Sr<sub>2</sub>CdSb<sub>2</sub> [Cmc2<sub>1</sub>]; HSE06; theoretical smallest direct gap: 1.271 eV
Ti<sub>6</sub>PtAu [Pm-3], palladium dopant on a gold site, 1 in every 4 substituted; PBEsol; substitution energy: 0.1 eV
KCuS [Pnma], tellurium dopant on a sulfur site, 1 in every 8 substituted; MS0 (remark: doubtful: it includes the strain energy of another functional's geometry); substitution energy: 0.9 eV
Sr2Mg2Sb3 [P-1], neutral Sb vacancy (3-fold site), 28-atom cell, from the pure elements; HSE06 (remark: doubtful: it includes the strain energy of another functional's geometry); defect formation energy: 3.0 eV
ordered MgAl<sub>0.5</sub>In<sub>1.5</sub>Te<sub>4</sub> [C2]; WC; hole mass (harmonic mean over directions): 0.488 m_e
ordered Mg<sub>0.5</sub>Cd<sub>0.5</sub>Te [C2/m]; r2SCAN (remark: doubtful: the average over energy may be far from the value at the Fermi level itself, and can even change the other way); density of states within about 0.4 eV of the Fermi level: 0.242 states/eV per atom
BaMnNiP2 [I-4m2]; PBEsol; volume: 17 Å³/atom
Sr3Sn2O7 [Cmcm], Ag substituting for Sn, 1 in 8; mBEEF; net spin moment of the cell: 1 μB; largest spin moment on one atom: 0.339 μB
diamond-cubic germanium, cadmium at a substitutional site, 1 in every 32 substituted; N12; theoretical gap between filled and empty levels: 0.000 eV
GeScBiTe4 [I-4m2]; HSE06 (remark: doubtful: it includes the strain energy of another functional's geometry); energy of mixing from GeSc2Te4 and GeBi2Te4 in the I-4m2 structure: 13.09 meV/atom
Pt6Cu3NiAl6 [I4mm]; PBEsol; volume: 14 Å³/atom
ordered W<sub>0.6</sub>Mo<sub>0.4</sub> [Fmmm]; SevenNet-l3i5 (machine-learned potential); energy of formation: 0.0 eV/atom
(11-20) MgSn<sub>4</sub>Te<sub>5</sub> surface [R-3m], t<sub>film</sub> = 4.4 Å; HSE06 (remark: doubtful: it includes the strain energy of another functional's geometry); surface energy: 0.1 J/m2
Ti<sub>3</sub>Ta<sub>2</sub>NbRu<sub>6</sub> [P4mm], tungsten dopant on a tantalum site (site 2 of 2), 1 in every 4 substituted; PBEsol; substitution energy: 1.2 eV
A15 Mo3Al [Pm-3n], Zn substituting for Al, 1 in 8; r2SCAN; lattice constant a: 4.943 Å; mean distance from the doped site to its 12 nearest neighbours: 2.760 Å; change in volume per atom: -0.167 %
LuPd<sub>2</sub>Si<sub>2</sub> [I4/mmm]; r2SCAN; density of states within about 0.4 eV of the Fermi level: 0.451 states/eV per atom
Rb2BaO2 [C2/m], Y substituting for Ba, 1 in 7; PBEsol (remark: doubtful); net spin moment of the cell: 0.000 μB; largest spin moment on one atom: 0.000 μB
MnSn<sub>2</sub>SbO<sub>8</sub> [Cmmm], neutral oxygen vacancy (next to 1 Mn, 1 Sb and 1 Sn), 24-atom host supercell; PBEsol; density of states within about 0.4 eV of the Fermi level: 0.149 states/eV per atom; spin polarisation near the Fermi level: 48.54 %; net spin moment of the cell: 7.983 μB; largest spin moment on one atom: 3.312 μB
CaScPt<sub>2</sub>Al [I-4m2], neutral aluminum-on-scandium antisite defect, 25-atom host supercell; r2SCAN; mean outward shift of the defect site's first shell of neighbours: -0.072 Å; largest shift of a host atom: 0.082 Å
Ca6SeTe5 [C2/m]; r2SCAN; hole mass (harmonic mean over directions): 0.366 m_e
2H-tungsten disulphide; LDA; theoretical widest gap near the Fermi level: 0.952 eV; theoretical gap between filled and empty levels: 0.952 eV; vs experiment: band gap = 1.35 eV (indirect)
6H-BTO, zirconium dopant on a titanium site (site 1 of 2), 1 in every 6 substituted; PBEsol; substitution energy: -0.7 eV
Sc<sub>2</sub>Ag<sub>2</sub>C, (11-20)-oriented film, with a thickness of about 10 Å, orientation given in the ordered crystal's own axes; BEEF-vdW; density of states within about 0.2 eV of the Fermi level: 0.536 states/eV per atom
Ti<sub>2</sub>ZnSn [P4/mmm]; r2SCAN+SOC; density of states within about 0.4 eV of the Fermi level: 0.713 states/eV per atom